Within r2SCAN meta-GGA, a neutral missing Mg atom in LuMg₂Ir (Cmcm, no. 63) is found to have a total magnetic moment change ΔM upon vacancy formation of 0.00 Bohr magnetons.